Calculated properties

An In atom (bonded to 5 O; 3.11 Å from the defect) at an O vacancy holding one H (charge +1; as H on metal; the missing O was bonded to 3 In; nearest metals In at 2.1 Å, In at 2.2 Å, In at 2.3 Å, In at 3.1 Å and In at 3.2 Å) in glassy In2O3 was studied in DFT (r2SCAN) (remark: not checked against measurements; a learned potential made the glass; without the cell's charged background, about 0.2 eV higher per unit of positive charge; with the core hole its sign may differ), where its In 1s BE shift (initial state only) vs. mean In BE of the defect-free film equals 0.36 eV and its initial-state In 1s core-level shift (CLS) from the same atom's binding energy in the pristine structure equals 0.03 eV.